First-principles data

When solid Ag(C8H23Si3)(C11H20N2) (C8H23Si3 has SMILES CC[Si-]([Si](C)(C)C)[Si](C)(C)C, C11H20N2 has SMILES CC(C)(C)n1[c-][n+](C(C)(C)C)cc1) (molecular crystal, SG P1̄, 2 f.u./primitive cell) is calculated with r2SCAN-D4//rev-vdW-DF2 (remark: the same calculation in rev-vdW-DF2 missed its lab check on differences between like compounds; melting and decomposition are ignored; this method overstates metal-organics' vapor pressures, on average over tenfold; a very soft mode may overstate the entropy and pressure), the log10 of the vapor pressure in Pa (25 °C) is -4.1, the log10 of the vapor pressure in Pa (125 °C) is 1.9, the log10 of the vapor pressure in Pa (175 °C) is 3.8, the log10 of the vapor pressure in Pa (225 °C) is 5.4 and the sublimation temperature at a vapor pressure of 1 Torr is 404 K.
When a Ga atom (bonded to 5 O at 1.81 to 2.07 Å) in amorphous In-Ga oxide (In:Ga = 1:2) (defect-free, quenched sample 1) is calculated with r2SCAN with semicore states (remark: such values missed their lab check; a learned potential made the glass), the quadrupole coupling C_Q of ⁷¹Ga is -12.2 MHz.
When a Ga atom (bonded to 4 O; 3.87 Å from the defect) (the higher in coupling of 2 such) at interstitial H (charge -1; as H on metal; nearest metals Zn at 1.8 Å, In at 1.9 Å, Zn at 2.5 Å, In at 3.4 Å and Zn at 3.5 Å) in amorphous InGaZnO₄ quenched at 3 K/ps is calculated with HSE06 on r2SCAN geometries (remark: such values missed their lab check; a learned potential made the glass; usually not the lowest form at this charge; includes a lasting rearrangement of the glass; the sign means little, as η is near 1), the quadrupole coupling C_Q of ⁷¹Ga is -17.4 MHz.
When the isolated neutral P–W diatomic system (lowest electronic state found, positive when W carries the partial positive charge) is calculated with scalar-relativistic r2SCAN, the dipole moment (1.2 Å apart) is 0.96 D, the dipole moment (1.3 Å apart) is -0.80 D, the dipole moment (1.4 Å apart) is -0.04 D, the dipole moment (1.5 Å apart) is 0.93 D, the dipole moment (1.6 Å apart) is 1.66 D and the dipole moment (1.8 Å apart) is 2.71 D.
When an ordered monolayer of the alkyne C20H38 (R-C≡CH → RCC* + ½ H2, R = octadecyl) on clean Ru(0001) (5.29 molecules/nm², 1 per cell) is calculated with r2SCAN+rVV10 on rev-vdW-DF2 geometries (remark: not checked against measurements), the reaction energy per molecule (from the uncoated surface and the gas, negative if favourable) is -4.02 eV and the work function of the uncoated surface is 5.16 eV.
When cyclo[CH(SiI)CHCHCHCH]* → cyclo[CH(Si)CHCHCHCH]* + I* on CsCl-type RuSi(110) with mixed Ru/Si termination is calculated with rev-vdW-DF2 (remark: close to its periodic image, so may depend on the cell's size; the barrier may be far too high, as the path may not begin at the reactant's lowest pose; DFT didn't follow the whole path), the I-Si distance in the transition state (breaking bond) is 3.07 Å, the magnitude of the transition state's imaginary frequency (rigid slab) is 27 cm-1, the net Bader charge on the adsorbate in the transition state is -0.21 e and the zero-point correction to the forward barrier is -0.01 eV.
We ran r2SCAN on Al on Si's site with added H near the interface of nitrided SiO2 on the polar faces of 4H-SiC (3.1 Å into the 4H-SiC from interface 1, the Si face, (0001), of 4H-SiC against nitrided SiO2) (remark: one site in one model; not checked against measurements) and found that its passivation reaction energy (negative if exothermic) exchanging atoms with H2 molecules (Fermi level at mid-gap of 4H-SiC) is 0.62 eV.
We ran B2GP-PLYP-D3(BJ)//ωB97X-D3(BJ) on the gas-phase dissociative electron attachment e⁻ + SbCl2(NHMe) → SbCl(NHMe) + Cl⁻ (remark: not checked against measurements) and found that its thermochemical threshold energy at 0 K is -0.04 eV.
We ran r2SCAN+rVV10//rev-vdW-DF2 on the reaction C2H5* → CH3CH* + H* on Ni(111) (remark: not checked against measurements) and found that its reaction energy (each species adsorbed separately) is -0.15 eV.
We ran transition-state theory on rev-vdW-DF2//r2SCAN+rVV10 on H2O adsorbed on a full inhibitor layer of hexafluoroacetylacetone (enol) (bound by Hhfac → C5HO2F6* + ½ H2; 2.0 per nm²) on bare W(110) (1.48 nm² cell) (remark: r2SCAN+rVV10 missed its lab check on layers' densities and losses) and found that its Arrhenius activation energy of molecular desorption (250 °C) is 0.89 eV, its log10 of the rate constant of molecular desorption in s⁻¹ (150 °C) is 5.6, its log10 of the rate constant of molecular desorption in s⁻¹ (250 °C) is 7.6, its log10 of the rate constant of molecular desorption in s⁻¹ (350 °C) is 9.0 and its log10 of the rate constant of molecular desorption in s⁻¹ (450 °C) is 9.9.
We ran RPBE on a regular near-interface Si–Si bond in SiO₂/Si₀.₇₅Ge₀.₂₅(001) (Si₀.₇₅Ge₀.₂₅ pseudomorphic to Si) (1.6 Å into the Si0.75Ge0.25 from interface 1, total charge 0, reaction: Si-Si + HCl → Si-Cl + H-Si) (remark: one path at one site in one model; more than one step, with one saddle converged; not checked against measurements) and found that its energy of the transition state relative to the neutral site alone and HCl in the gas is 2.67 eV.
When the elementary step Mo(NH₂)F₆* → Mo(NH)F₆* + H* on β-Mo₂N(001) (Mo/N termination) is calculated with harmonic transition-state theory on optB88-vdW//rev-vdW-DF2 (remark: the same calculation in rev-vdW-DF2 missed its lab check on barriers), the log10 of the forward rate constant in s⁻¹ (200 °C) is 1.4, the log10 of the forward rate constant in s⁻¹ (300 °C) is 3.5, the log10 of the forward rate constant in s⁻¹ (400 °C) is 4.9 and the log10 of the backward rate constant in s⁻¹ (300 °C, per site at unit coverages) is 4.7.
When gaseous TaH2F2 (name: difluorodihydridotantalum) is calculated with CCSD(T)//ωB97X-D3(BJ) (remark: not checked against measurements; a ground state's spin is unsure), the adiabatic electron affinity is 0.79 eV and the anion vertical detachment energy is 1.39 eV.
When Si₂H₆/Ge(100)-p(2×2), clean surface with buckled dimers (0.78 intact molecules per nm²) is calculated with rev-vdW-DF2//r2SCAN+rVV10 (remark: the same calculation in r2SCAN+rVV10 missed its lab check; at best metastable, as a reacted form is lower in r2SCAN+rVV10), the adsorption energy (negative if bound) is -0.46 eV.
We ran r2SCAN on an adatom of silicon on C40 TaSi₂(112̄0) with both Si and Ta in the outermost layer (without reconstruction, thermodynamically most stable termination) (remark: this method missed its lab check on pure metals' adatoms; this ideal face wouldn't be stable in equilibrium) and found that its migration barrier (along [001]) is 1.49 eV and its migration barrier (across [001]) is 1.41 eV.
When interstitial F in bixbyite In2O3 (Ia-3) (in its lowest form at each charge) is calculated with HSEsol (remark: the same atoms are lower as another defect; the supercell may bias an open shell's anisotropy; not checked against measurements), the slope of the formation energy with tensile biaxial strain in the (001) plane (charge +1, Fermi level at the valence band top, minimum over orientations) is -184 meV/%, the slope of the formation energy with tensile biaxial strain in the (001) plane (charge +1, Fermi level at the valence band top, maximum over orientations) is -15 meV/%, the slope of the formation energy with tensile strain under uniaxial stress along [110] (charge +1, Fermi level at the valence band top, minimum over orientations) is -78 meV/% and the slope of the formation energy with tensile strain under uniaxial stress along [110] (charge +1, Fermi level at the valence band top, maximum over orientations) is 9 meV/%.
We ran DD-r2SCAN on Agᵢ in hexagonal gallium mononitride (charge-state-specific ground-state geometry) (remark: not checked against measurements) and found that its transition level above valence band (+2/+1) is 0.50 eV, its pressure coefficient of the transition level's height above the valence band (+2/+1) is -6 meV/GPa and its pressure coefficient of the transition level's depth below the conduction band (+2/+1) is 44 meV/GPa.
When an ordered monolayer of the phosphonic acid C6H7O3P (R-PO(OH)2 → RPO3H* + ½ H2, R = phenyl) on clean Cu(111) (4.55 molecules/nm², 2 per cell) is calculated with rev-vdW-DF2 (remark: this kind of calculation missed its lab check; such changes were mostly too negative), the change in work function on coating is -1.20 eV.
We ran optB88-vdW//rev-vdW-DF2 on H–N bond scission of NH* to H* + N* over the Si termination of tetragonal WSi₂(112) (remark: not checked against measurements) and found that its reaction energy (each species adsorbed separately) is -0.17 eV.
When the reaction N-H* + RuCp2 → N-Ru(C5H5)* + CpH (RuCp2 = bis(cyclopentadienyl)ruthenium) at a full inhibitor layer of acetic acid (bound by AcOH + NH2* → C2H3O2* + NH3; 4.3 per nm²) on a-Si₃N₄ with 4.3 NH₂/nm² and 4.3 NH/nm² (1.16 nm² surface unit cell, gas-phase pressure of 10 Pa) is calculated with transition-state theory on HSE06-D3(BJ)//r2SCAN+rVV10 (remark: not checked against measurements; its edge-sharing tetrahedra may be unusually reactive; one patch of a glass that a learned potential made; the slab has a lower form; with estimated vibrations), the Arrhenius activation energy of the reaction from the adsorbed state (250 °C) is 3.49 eV, the log10 of the rate constant of the reaction from the adsorbed state in s⁻¹ (250 °C) is -21.9, the log10 of the reverse rate constant in s⁻¹ (250 °C) is 4.9, the Arrhenius activation energy of desorption of the gaseous product (250 °C) is 1.08 eV, the log10 of the rate constant of desorption of the gaseous product in s⁻¹ (250 °C) is 8.0 and the log10 of the reaction probability per collision (250 °C) is -31.5.
We ran harmonic transition-state theory on rev-vdW-DF2 on the reaction Al(iPr-amd)Cl* → AlCl* + iPr-amd* on Al/Ni-terminated NiAl(110) (iPr-amd: N,N'-diisopropylacetamidinate) (remark: this method missed its lab check on barriers; the saddle has no imaginary mode on a rigid slab; DFT didn't follow the whole path) and found that its log10 of the forward rate constant in s⁻¹ (200 °C) is 0.7, its log10 of the forward rate constant in s⁻¹ (300 °C) is 2.5, its log10 of the forward rate constant in s⁻¹ (400 °C) is 3.7 and its log10 of the backward rate constant in s⁻¹ (300 °C, per site at unit coverages) is 8.1.
When an O atom (bonded to 2 In and 2 Ga at 1.85 to 2.57 Å) in amorphous mixed oxide of indium, gallium and zinc in the atomic proportions 2:2:1 (no defects, quench #7) is calculated with LAK on r2SCAN geometries (remark: such values missed their lab check; a learned potential made the glass), the quadrupole coupling C_Q of ¹⁷O is -4.09 MHz.
We ran r2SCAN on Sr_Hf in m-hafnium(IV) oxide (defect charge of -2) and found that its Bader charge of O (one atom 2.3 Å from the defect's centre, the lower in value of 2 sorts there) is -1.34 e, its Bader charge of O (mean over 2 atoms 2.3 Å from the defect's centre, the higher in value of 2 sorts there) is -1.28 e, its Bader charge of O (mean over 2 atoms 2.4 Å from the defect's centre, the lower in value of 2 sorts there) is -1.34 e, its Bader charge of O (one atom 2.4 Å from the defect's centre, the higher in value of 2 sorts there) is -1.28 e, its Bader charge of O (one atom 2.5 Å from the defect's centre) is -1.35 e and its Bader charge of Hf (one atom 3.3 Å from the defect's centre) is 2.62 e.
When gaseous HfCpBr2 (name: dibromo(cyclopentadienyl)hafnium) is calculated with ωB97M-V//ωB97X-D3(BJ) (remark: a ground state's spin is unsure), the change in the anion's energy on relaxing from the neutral's geometry is -0.07 eV.